Simulation summary

[r²SCANh] Ca2TiSnO6 (space group I4/m, No. 87): computed direct band gap = 4.791 eV